Computed values

Formula & Space group & Method & Calculated bandgap energy [eV] & measured \\
\hline
triclinic InSe$_3$ & P1 & HSE06 hybrid DFT & 1.45 & - \\
orthorhombic Ba$_2$HfSe$_4$ & Cmce & r2SCAN+rVV10 & 1.39 & - \\
rhombohedral Zn$_2$TeS & R3m & r2SCAN meta-GGA & 0.77 & ZnS0.5Te0.5 (alloy): band gap = 2.36 eV \\
trigonal MgZn$_3$BeSe$_5$ & P3m1 & r2SCAN meta-GGA & 2.14 & - \\
trigonal BaTiTeO$_6$ & P312 & HSE06 hybrid DFT & 4.19 & - \\
Be2Si2SbAs3 & P1 & HSE06 hybrid DFT & 1.43 & - \\
hexagonal NaSnN & P6$_3$mc & HSE06 hybrid DFT & 1.80 & - \\
orthorhombic InAl$_4$Sb$_5$ & Imm2 & HSE06 hybrid DFT & 1.60 & - \\
Na3CuMo2O8 & C2/m & r2SCAN meta-GGA & 1.86 & - \\
cubic PtBe & P2$_1$3 & r2SCAN meta-GGA & 0.00 & - \\
Li6Cu4Be5TiSn4S20 & I-4 & HSE06 hybrid DFT & 2.55 & - \\
monoclinic AlAsO$_4$ & P2$_1$/c & DD-RSH-CAM with spin-orbit coupling & 8.03 & - \\
monoclinic La$_2$Ta$_2$O$_7$Cl$_2$ & C2/m & HSE06 hybrid DFT & 4.54 & - \\
tetragonal SrCa(O$_2$)$_2$ & I4$_1$/amd & HSE06 hybrid DFT & 4.75 & - \\
monoclinic SnGeSi$_2$As$_4$ & C2/m & HSE06 hybrid DFT & 0.20 & - \\
triclinic Au$_4$Sb$_4$P$_8$IF$_{47}$ & P1 & HSE06+D3 & 4.07 & - \\
tetragonal LaPtGa$_6$ & P4/mmm & r2SCAN meta-GGA & 0.00 & - \\
cubic HgAl$_2$S$_4$ & Fd-3m & an optimally tuned hybrid with spin-orbit coupling & 2.78 & - \\
rhombohedral KInTe$_2$ & R-3m & HSE06 hybrid DFT & 0.96 & - \\
orthorhombic TiPt$_2$Zn & Pmmn & r2SCAN meta-GGA & 0.00 & - \\
trigonal GdHf$_{16}$(PN$_4$)(CN$_2$)$_9$N$_{14}$ & P3 & HSE06 hybrid DFT & 3.13 & - \\
tetragonal CdInGaS$_4$ & I-4 & HSE06 hybrid DFT & 2.94 & CdInGaS4 (phase not stated): band gap = 2.58 eV (single crystal, 20 K, indirect, optical absorption edge) \\
cubic Mg$_{24}$Zn$_7$RuO$_{32}$ & Pm-3m & r2SCAN meta-GGA & 1.67 & - \\
orthorhombic TiO$_2$ & Pbcn & HSE06 hybrid DFT & 3.54 & TiO2 (phase not stated): band gap = 3.0 eV (bulk) \\